Crystal; System; Theory; Remark; Molecular adsorption energy (negative if bound) [eV]
SiOCH modeled as methylated amorphous SiO2 with 2.8 Si-CH3 and 1.4 OH groups per nm², following O-H* + MoCl5 → O-MoCl4* + HCl; H2 adsorbed, in-plane cell area 1.45 nm²; r2SCAN+rVV10; "not checked against measurements; one patch of a glass that a learned potential made; the reference surface relaxed to a lower form; the slab may have a lower form"; -0.03
amorphous HfO2 film surface with an areal OH density of 6.7/nm²; "HfCl4 adsorbed on a full inhibitor layer of butylamine (bound by BuNH2 + OH* → C4H10N* + H2O; 4.2 per nm²), in-plane cell area 1.19 nm²"; HSE06-D3(BJ)//r2SCAN+rVV10; "not checked against measurements; it binds more strongly between the inhibitors; one patch of a glass that a learned potential made"; -0.93
bare TiN(100); benzaldehyde adsorbed, 1.16 nm² cell; optB88-vdW//r2SCAN+rVV10; not checked against measurements; -2.06
clean molybdenum (110) surface; "MoO2Cl2 adsorbed on a full inhibitor layer of thiophene (bound by thiophene → C4H4S*; 2.6 per nm²), less one molecule per cell,, in-plane cell area 1.54 nm²"; optB88-vdW//r2SCAN+rVV10; not checked against measurements; -4.88
amorphous Al2O3 film surface with an areal OH density of 7.2/nm²; "trimethylaluminium adsorbed on a full inhibitor layer of acetic acid (bound by AcOH + OH* → C2H3O2* + H2O; 5.4 per nm²), less one molecule per cell,, in-plane cell area 1.11 nm²"; ωB97M-V//r2SCAN+rVV10; "not checked against measurements; one patch of a glass that a learned potential made; the reference layer relaxed to a lower form; the slab has a lower form"; -1.53
amorphous Si3N4 film surface with NH2 and NH site densities of 4.3 and 4.3 nm⁻², respectively; butanoic acid adsorbed, in-plane cell area 1.16 nm²; r2SCAN+rVV10; "not checked against measurements; one patch of a glass that a learned potential made; the slab has a lower form"; -1.13
clean tungsten (110) surface; "isopropoxodimethylaluminium adsorbed on a full inhibitor layer of acetic acid (bound by AcOH → C2H3O2* + ½ H2; 7.4 per nm²), in-plane cell area 1.48 nm²"; optB88-vdW//r2SCAN+rVV10; not checked against measurements; -1.50
clean ruthenium (0001) surface; "bis(ethylcyclopentadienyl)ruthenium adsorbed on a full inhibitor layer of hexafluoroacetylacetone (enol) (bound by Hhfac → C5HO2F6* + ½ H2; 2.5 per nm²), less one molecule per cell,, in-plane cell area 1.57 nm²"; r2SCAN+rVV10; not checked against measurements; -1.37
clean copper (111) surface; "RuO4 adsorbed on a full inhibitor layer of aniline (bound by aniline → C6H6N* + ½ H2; 5.4 per nm²), less one molecule per cell,, in-plane cell area 1.48 nm²"; rev-vdW-DF2//r2SCAN+rVV10; "not checked against measurements; it binds more strongly between the inhibitors; the adsorbed precursor is ionized, so this holds only at about one per cell"; -0.53